silicon-I, interstitial cobalt (Co_i) diffusion, path: the lowest for long-range travel, charge +1 / GGA-PBEsol (remark: the same calculation in r2SCAN missed its lab check) / ΔVm (> 0 if the migration barrier rises under compression) 1.5 Å³ / strain derivative of the migration barrier for biaxial strain in the (001) plane (tensile positive), minimum over orientations -10 meV/% / strain derivative of the migration barrier for biaxial strain in the (001) plane (tensile positive), maximum over orientations -10 meV/% / smallest signed change in migration barrier per unit tensile strain over all orientations, uniaxial stress along [110] -31 meV/% / largest (most positive) strain coefficient of the migration energy among orientations, under uniaxial tension along [110] 4 meV/%